a-InGaZnO₄ obtained at a quenching rate of 270 K ps⁻¹, O atom (bonded to 2 In, 1 Ga and 1 Zn; 3.67 Å from the defect) at interstitial H (charge -1; as a hydroxyl; nearest metals Zn at 2.2 Å, Zn at 2.3 Å, In at 2.5 Å, In at 2.6 Å and In at 2.7 Å); LAK on r2SCAN geometries (remark: such values missed their lab check; a learned potential made the glass; metals trap two of the electrons, and in HSE06 such forms are almost never as stable as charge +1; includes a lasting rearrangement of the glass); C_Q(¹⁷O): 2.20 MHz